Calculated properties

GGA-PBEsol predicts that tetragonal SnGe3 (space group P-4m2) has a density ρ of 5.44 g/cm3, an energy relative to competing phases of 49 meV/atom and a DOS at the Fermi level of 0.06 per eV per atom.